titanium monosilicide in Cmmm, +1% [001] uniaxial strain by LDA => DOS within ~0.2 eV of E_F 0.547 states/eV per atom, E(ε) − E(0) 0.681 meV per atom, applied uniaxial stress (σ > 0 for tension) 1.839 GPa
intermetallic V3Al in Pm-3n, magnetic ordering: ferromagnetic by GGA-PBEsol => DOS within ~0.2 eV of E_F 1.869 states/eV per atom, spin polarization ratio near the Fermi energy 1.59 %, largest single-site spin moment (m_max) 0.117 Bohr magnetons
Ba2AsNbO6 in P4/mmm by revTPSS => DOS within ~0.2 eV of E_F 0.065 states/eV per atom
δ2-molybdenum mononitride by LDA => DOS within ~0.2 eV of E_F 0.469 states/eV per atom, average Fermi velocity 6.914 10⁵ m/s
SnZnTe2 in I4/mcm by LDA => DOS within ~0.2 eV of E_F 0.456 states/eV per atom
SnMoO5 in Amm2, at 15 GPa by GGA-PBEsol (remark: doubtful) => DOS within ~0.2 eV of E_F 0.136 states/eV per atom
aluminium antimonide, two-dimensional (2D) nanosheet, uniaxially strained in-plane by +1.5%, normal to a shortest lattice vector, remaining dimensions unchanged by GGA-PBEsol => DOS within ~0.2 eV of E_F 0.466 states/eV per atom, E(ε) − E(0) 0.160 meV per atom, uniaxial stress as force per unit width (positive for tension) 0.473 N/m
intermetallic CoNi4Pd5 in P-6m2, in the unit cell of CoNi4Cu5 by GGA-PBEsol => DOS within ~0.2 eV of E_F 1.391 states/eV per atom, spin polarization ratio near the Fermi energy -68.52 %, largest single-site spin moment (m_max) 1.777 Bohr magnetons
ordered Ta0.5Nb0.5Co3 in P4/mmm, +2% strain along [100], no Poisson relaxation by LDA => DOS within ~0.2 eV of E_F 1.038 states/eV per atom, E(ε) − E(0) 6.622 meV per atom, applied uniaxial stress (σ > 0 for tension) 8.489 GPa
intermetallic MnCo7 in Cmm2 by PBE+D2 => DOS within ~0.2 eV of E_F 1.106 states/eV per atom, spin polarization ratio near the Fermi energy -41.18 %, largest single-site spin moment (m_max) 2.652 Bohr magnetons
ordered PtGe0.5Si0.5 in P21/m, +1% biaxial strain in (001), no Poisson relaxation by GGA-PBEsol => DOS within ~0.2 eV of E_F 0.256 states/eV per atom, E(ε) − E(0) 3.168 meV per atom, mean in-plane stress σ_∥ (positive = tensile) 3.822 GPa
GaS in F-43m by r2SCAN+D3(BJ)-ATM => DOS within ~0.2 eV of E_F 0.786 states/eV per atom, average Fermi velocity 3.858 10⁵ m/s, relative total energy (R-3m phase taken as zero) 587.8 meV per atom
CSi7 in Amm2 by LDA => DOS within ~0.2 eV of E_F 0.085 states/eV per atom
ordered TiS1.5Te0.5 in P3m1, under biaxial strain of -2% in the (0001) plane by PBE+D3(BJ) => DOS within ~0.2 eV of E_F 0.719 states/eV per atom, E(ε) − E(0) 8.748 meV per atom, mean in-plane stress σ_∥ (positive = tensile) -3.130 GPa
Cr3PdN in Pm-3m by r²SCAN (remark: doubtful) => DOS within ~0.2 eV of E_F 1.303 states/eV per atom
SnSi4C in P3m1, +1.6% biaxial strain in (0001), no Poisson relaxation by GGA-PBEsol => DOS within ~0.2 eV of E_F 0.237 states/eV per atom, E(ε) − E(0) 3.983 meV per atom, mean in-plane stress σ_∥ (positive = tensile) 2.280 GPa
Fe3Co2Pd in P4/mmm by GGA-PBE => DOS within ~0.2 eV of E_F 0.666 states/eV per atom, spin polarization ratio near the Fermi energy -56.42 %, largest single-site spin moment (m_max) 2.840 Bohr magnetons
InAuSb2 in P3m1 by RPBE => DOS within ~0.2 eV of E_F 0.519 states/eV per atom, average Fermi velocity 6.533 10⁵ m/s
Pt2Ag2AlAs in P4mm, +1% biaxial strain in the (100) plane, other dimensions held by revPBE => DOS within ~0.2 eV of E_F 0.552 states/eV per atom
tantalum disilicide in P6/mmm by r²SCAN (remark: doubtful) => DOS within ~0.2 eV of E_F 0.378 states/eV per atom, average Fermi velocity 9.505 10⁵ m/s
SnGe in F-43m by GGA-PBE (remark: doubtful) => DOS within ~0.2 eV of E_F 0.041 states/eV per atom
molybdenum titanium nitride MoTiN2 in P-6m2 by AM05 => DOS within ~0.2 eV of E_F 0.579 states/eV per atom, average Fermi velocity 2.734 10⁵ m/s
tin lead germanide Sn4PbGe3 in P3m1 by GGA-PBE => DOS within ~0.2 eV of E_F 0.153 states/eV per atom
divanadium pentoxide in Cmmm by GGA-PBE => DOS within ~0.2 eV of E_F 0.184 states/eV per atom
eta-AuSn4 in Ccce, +1% biaxial strain in (001), no Poisson relaxation by r²SCAN => DOS within ~0.2 eV of E_F 0.419 states/eV per atom, E(ε) − E(0) 2.263 meV per atom, mean in-plane stress σ_∥ (positive = tensile) 1.303 GPa
intermetallic ZrWGa6 in C2/m, under biaxial strain of +2% in the (010) plane by vdW-DF-cx => DOS within ~0.2 eV of E_F 0.335 states/eV per atom
TaHfCN in Pmm2 by rVV10 => DOS within ~0.2 eV of E_F 0.643 states/eV per atom
intermetallic MnFeAl2 in P4/mmm by optB86b-vdW => DOS within ~0.2 eV of E_F 0.791 states/eV per atom, average Fermi velocity 2.692 10⁵ m/s, spin polarization ratio near the Fermi energy -57.21 %, largest single-site spin moment (m_max) 2.149 Bohr magnetons
ordered W0.2Mo0.8C in Amm2, under biaxial strain of -1.6% in the (001) plane by GGA-PBEsol => DOS within ~0.2 eV of E_F 0.202 states/eV per atom, E(ε) − E(0) 14.48 meV per atom, mean in-plane stress σ_∥ (positive = tensile) -14.51 GPa
Fe6PtNi in P4/mmm, -1.5% uniaxial strain along [110] by GGA-PBEsol => DOS within ~0.2 eV of E_F 1.016 states/eV per atom, spin polarization ratio near the Fermi energy -51.94 %, largest single-site spin moment (m_max) 2.661 Bohr magnetons, E(ε) − E(0) 0.661 meV per atom, applied uniaxial stress (σ > 0 for tension) -0.880 GPa
intermetallic Mg2AgCd in Fm-3m, -1% [111] uniaxial strain by LDA => DOS within ~0.2 eV of E_F 0.260 states/eV per atom, average Fermi velocity 12.97 10⁵ m/s, E(ε) − E(0) 0.896 meV per atom, applied uniaxial stress (σ > 0 for tension) -1.586 GPa
manganese silver germanide MnAgGe in I4/mmm by GGA-PBEsol => DOS within ~0.2 eV of E_F 0.424 states/eV per atom, spin polarization ratio near the Fermi energy -2.24 %, largest single-site spin moment (m_max) 3.213 Bohr magnetons